compound, symmetry, case, functional, remark, result
wurtzite GaN co-doped with Ca (16.7% of cation sites) and Hf (16.7% of cation sites), -, "(0001)-oriented film at -2% epitaxial strain, biaxial, one Ga32Ca8Hf8N48 special quasirandom structure, uniform switching through the hexagonal layered (h-BN-type) phase", HSE06 on r2SCAN+rVV10 geometries, -, computed band gap (at the transition state) 2.58 eV
amorphous SiO2 with 4.1 F per nm², -, "O atom (bonded to C and Hf; one of 3 alike) of intact adsorbed Hf(OMe)4, coverage 0.69 per nm²", PBEsol ΔSCF on r2SCAN+rVV10 geometries, "not checked against measurements; one small patch, and a learned potential made the glass; the surface is metastable, as it has a lower form; at best metastable, as a reacted form is lower", O 1s binding energy shift relative to O bonded to C and Hf in gas-phase Hf(OMe)4 0.66 eV
CH2CH2OH(ads) on Rh(111) with an initial EtCp coverage of 1.9 per nm², -, lateral cell area: 1.57 nm², RPBE//rev-vdW-DF2, the same calculation in rev-vdW-DF2 missed its lab check on clean surfaces, "ΔE_form with CH4, H2O and H2 gases as the energy reference 2.67 eV"
m-HfO2, -, "Sr_{Hf}–V_{O} center, charge +1, spin 1/2, on the O site with 3 Hf at a mean 2.08 Å, about C1 symmetry, nucleus: Hf with 7 O at 2.04 to 2.26 Å, 2.21 Å from the atom with the most spin", DD-PBE0 on HSE06 geometries, this charge is never the stable one, site spin magnetisation (Voronoi-cell integration) -0.008 electrons
zinc-blende SiGe, "F-43m, no. 216", "V_{Ge}–H_{i} center, ordered compound, not a random alloy, M_tot(q = 0) = 1 μB, M_tot(q = -1) = 0 μB", HISS + one-dimensional multiphonon theory with HSE06 coupling, "the same atoms are lower as another defect; the spin is unsure; such values missed their lab check badly, and real capture can be far faster", "electron capture cross-section σn at 300 K via direct multiphonon emission, defect charge q = 0 before capture 2.4e-19 cm²"
F-43m AlP host with cadmium incorporated at 1.56% of the aluminum lattice positions (3.8×10²⁰ cm⁻³), -, "periodically repeated neutral dopants, lattice constants fixed at the undoped r2SCAN values, no SOC", LAK on r2SCAN geometries, not checked against measurements; its carriers are neither clearly free nor bound; the valence band edge is ill-defined, "computed mean energy of the in-gap dopant band (majority spin, VBM = 0) 0.07 eV; computed lower edge of the majority-spin in-gap impurity band relative to the VBM 0.04 eV; computed energy above Ev of the top of the majority-spin impurity band in the band gap 0.14 eV; electron filling of the in-gap majority-spin dopant band 79 %; proportion of the impurity-induced majority-spin gap states residing on cadmium 8 %; fraction of the majority-spin in-gap impurity band localized on the nearest neighbors of Cd 32 %"
the gas-phase abstraction Nb(CH3O)5 + OH → Nb(CH3O)4(HCHO) + H2O, -, -, PW6B95-D3(BJ)//ωB97X-D3(BJ), the same calculation in ωB97M-V missed its lab check on transition metals' reaction enthalpies, ΔrH(298 K) -108.0 kJ mol⁻¹
oxygen vacancy (V_O) in amorphous indium aluminum oxide with In:Al = 2:1, -, site mean, HSE06 (relaxed in HSE06) + transition-state theory with r2SCAN prefactors, a learned potential made the glass; not checked against measurements, "log10 of the vacancy hop rate (s⁻¹), lowest-barrier hop, charge state +2, 100 °C 5.3; log10 of the vacancy hop rate (s⁻¹), lowest-barrier hop, charge state +2, 250 °C 7.5"
the reaction SiH3Cl* → SiH2Cl* + H* on Co/Si-terminated CoSi(100) precovered with 0.6 iPr-dad per nm², -, "1.56 nm² cell, iPr-dad: 1,4-diisopropyl-1,4-diazabutadiene", rev-vdW-DF2, this method missed its lab check on clean surfaces' barriers; it may split as it lands, activation energy (Ea) relative to the adsorbed reactant state 0.33 eV
a-Ga-Zn-O (cation ratio Ga:Zn = 2:1), -, "Ga atom (bonded to 5 O at 1.87 to 2.16 Å), pristine, quenched model 8", r2SCAN with semicore states, such values missed their lab check; a learned potential made the glass, ⁷¹Ga QCC (C_Q) -3.2 MHz
rock salt Al0.67Sc0.33N with Mg on 4.17% of the cation sites and Hf on 4.17% of the cation sites, -, "stress-free, one quasi-random Al28Sc16Hf2Mg2N48 cell", r2SCAN+rVV10, -, cell volume normalised by the number of cation sites 19.18 Å³
aqueous oxidation of the Si-Si bond of Si(OH)3-SiH2CH3 (a cluster model of carbon-doped silicon) by H2O2, -, "alternative path (not the lowest found) via multi-step oxidation, 3 extra explicit waters, 1 M etchant", LC-ωPBE-D3(BJ)/SMD//B3LYP-D4, this method missed its lab check, "effective activation Gibbs energy at 25 °C (maximum rise above the lowest preceding minimum, reactants included) 128.9 kJ mol⁻¹"